crystal; space group; case; method; remark; result
conversion of adsorbed C5H4Et and one O adatom into the adsorbates cyclo[C(CHCH3)CHCHCHCH] and OH on Ir(211); -; -; rev-vdW-DF2; this method missed its lab check; energy barrier measured from the isolated adsorbed reactants 1.64 eV
α-cristobalite SiO2(101) with 4.9 single silanols per nm²; -; Al atom (bonded to 4 C) of intact adsorbed Al2Me6, coverage 0.61 per nm²; HSE06 ΔSCF on r2SCAN+rVV10 geometries; "its lab check passed, but had no case like this; partly dissociated, with a bond stretched by over 18%; its calibration, in a metal, may not carry over"; binding energy Eb of the aluminum 2p3/2 level with respect to the vacuum level of the surface without adsorbates (calibrated to one measured line) 78.08 eV
bare α-Al2O3(0001); -; "O atom (bonded to C, and to Al of the surface; accepting an H bond from O) of intact adsorbed acetylacetone (enol), coverage 0.73 per nm²"; r2SCAN ΔSCF on r2SCAN+rVV10 geometries; "not checked against measurements; at best metastable, as a reacted form is lower; less sure, as electrons probably drifted into a level that the hole pulls down"; "O 1s XPS chemical shift from O bound to C in gas-phase acetylacetone (Hacac) 0.79 eV; final-state (screening) part of the O 1s shift (relative to O bonded to C in gaseous Hacac) -1.06 eV"
gas-phase reaction Hf(N(CH3)2)3Cp → Hf(N(CH3)2)3 + Cp; -; -; RPBE//PBE0-D3(BJ); not checked against measurements; enthalpy of reaction at 298 K 317.4 kJ mol⁻¹
aqueous [Cu(C3H6NO2)(H2O)4]⁺; -; "octahedral, doublet, ligand bound by 1 amine N and 1 carboxyl O; ligand, in any protonation state: β-alaninate"; ωB97M-V/SMD//B3LYP-D4 with no outer waters; -; "E_HOMO -9.976 eV; lowest unoccupied MO energy (orbital may be spatially diffuse) -0.423 eV; solvation energy ΔE_solv in implicit solvent -386.4 kJ mol⁻¹; μ about the COM 15.29 D"
amorphous phase of InGaZnO4 (3 K/ps quench); -; O atom (bonded to 1 In and 2 Ga at 1.83 to 2.14 Å), defect-free, melt-quenched sample 7; r2SCAN meta-GGA; "such values missed their lab check; a learned potential made the glass"; "NQCC C_Q for ¹⁷O 5.59 MHz; EFG asymmetry parameter η 0.62"
BN; F-43m; interstitial B, charge 0, spin 1/2, about C2v symmetry, nucleus: B with 4 N at 1.52 to 1.57 Å, 3.55 Å from the atom with the most spin, mean of 4 alike; r2SCAN on HSE06 geometries; in a test radical the isotropic part was over 25% off the all-electron value; "isotropic ¹¹B hyperfine coupling constant 5.31 MHz; A_dip(¹¹B) (A∥ = A_iso + 2A_dip) 0.86 MHz"
gas-phase dissociative ionization e⁻ + SiH3(dmp) → SiH3 + dmp⁺ (rearranged) + 2 e⁻; -; dmp: 3-dimethylaminopropyl; B2GP-PLYP-D3(BJ)//ωB97X-D3(BJ); not checked against measurements; thermochemical onset at 0 K 8.51 eV
W monomer on a monolayer of Pd strained pseudomorphically to Mo(110); -; -; r2SCAN+rVV10; "not checked against measurements; the adatom is metastable, as it's lower once it enters or rearranges the surface; the added element's arrangement is assumed"; "hopping diffusion barrier E_hop along the lowest-barrier direction 0.920 eV; exchange diffusion barrier with a surface atom 0.307 eV"
F-43m GaAs containing 3.4×10²⁰ cm⁻³ of Ge_Ga defects (1.56% of Ga sites); -; neutral dopants in a periodic supercell, undoped r2SCAN lattice parameters, without SOC; TASK on r2SCAN geometries; "the same calculation in HSE06 missed its lab check; the sampled k-points may miss some valleys"; "increase in the absorption threshold energy on adding the same number of electrons to the undoped host in jellium 0.584 eV; m*e,opt of the undoped host at matched carrier density with jellium compensation 0.188 m₀; unscreened Drude plasma energy with the dopants replaced by jellium at the same free-electron density 1.59 eV"
the reaction CuCl* → Cu* + Cl* on Al-terminated θ-CuAl2(001) precovered with 15.7 Al per nm²; -; 1.46 nm² cell; r2SCAN+rVV10//rev-vdW-DF2; "the same calculation in rev-vdW-DF2 missed its lab check on clean surfaces' barriers; the surface itself rearranges; an adsorbed state may be short-lived"; reverse activation energy relative to the separately adsorbed products 0.47 eV
bare (0001) face of cobalt; -; (dimethylamino)trimethylsilane adsorbed, A = 0.84 nm² per cell; r2SCAN+rVV10; -; molecular adsorption energy, E(surface + molecule) − E(surface) − E(molecule) -1.08 eV